Computed values

Ga replacing Si near the interface of Si3N4 on the polar Al0.25Ga0.75N surfaces, 1.9 Å into the amorphous Si3N4 from interface 1, the metal face, (0001), of Al0.25Ga0.75N against Si3N4, at a site bonded to 4 N; TASK (remark: one site in one model; a metastable level in HSE06; the glass itself may hold the carrier; the defect moves or rebonds away from this site; the same calculation in HSE06 missed its lab check); transition level above valence band of Al0.25Ga0.75N (0/-1): 0.74 eV
three-N-backbonded Ga dangling bond plus SH near the interface between SiO2 and the polar faces of Al0.25Ga0.75N, 0.6 Å into the Al0.25Ga0.75N from interface 1, the metal face, (0001), of Al0.25Ga0.75N against SiO2; TASK (remark: one site in one model; a lower structure may be missing; the passivant also bonds to other atoms; the passivant doesn't stay bonded at the defect; the defect moves or rebonds away from this site; a nearby site is lower; a lower state of another sort isn't counted; its depth differs with its charge; the same calculation in HSE06 missed its lab check); transition level above valence band of Al0.25Ga0.75N (+1/0): 1.03 eV